Computed values

N_O in a-InGaZnO4 (cooling rate 270 K/ps), on the O site with neighbors Ga (1.87 Å), Ga (1.92 Å), In (2.18 Å) and Zn (2.22 Å) in the pristine host; r²SCAN (remark: a learned potential made the glass; not checked against measurements, and a related check on crystals missed; a single hole may be bound too weakly; one site in one model; may include the glass's own relaxation; includes a lasting rearrangement of the glass); donor level (0/1+) below Ec 0.56 eV; acceptor level (1-/0) below Ec 0.55 eV; donor level (0/1+) above Ev 0.60 eV; acceptor level (1-/0) above Ev 0.61 eV
N on O's site in amorphous In-Ga oxide (In:Ga = 1:5), at an O site originally bonded to Ga at 1.86 Å, Ga at 1.89 Å, In at 2.08 Å; HISS (remark: a learned potential made the glass; not checked against measurements, and a related check on crystals missed; one site in one model; includes a lasting rearrangement of the glass); transition level (1-/1+) below Ec 2.24 eV; transition level (1-/1+) above Ev 2.02 eV